According to DFT (r2SCAN), NiPd4Zn3 (space group P4/mmm) has an interband ε2 (3 eV) of 10 and an interband ε2 (5 eV) of 6.1.
According to r²SCAN+rVV10, K2Na2ZnAs2 (space group R-3m) has a distance to the next valence band of 0.00 eV.
According to DFT (r2SCAN), HfNbCr (space group Imma) has a plasma frequency of 2.72 eV, a rms Fermi velocity of 2.47 ×10⁵ m/s, a resistivity times mean free path of 18.0 ×10⁻¹⁶ Ω m², a lowest plasma frequency of 2.16 eV, a highest plasma frequency of 3.38 eV and a resistivity times mean free path along best axis of 12.5 ×10⁻¹⁶ Ω m².
According to r²SCAN+rVV10, RhIn6Sb2 (space group P-62m) has an electrons per atom (filled shells, Sb 5s) of 1.6, a band centre from the Fermi level (filled shells, Sb 5s) of -9.12 eV, an electrons per atom (filled shells, Sb 5p) of 3.3 and a band centre from the Fermi level (filled shells, Sb 5p) of -3.13 eV.